First-principles data

crystal & system & theory & widest Cl–V–O angle [°] \\
\hline
gaseous VCl3(OtBu) & name: (tert-butoxo)trichlorovanadium & ωB97X-D3(BJ) & 116 \\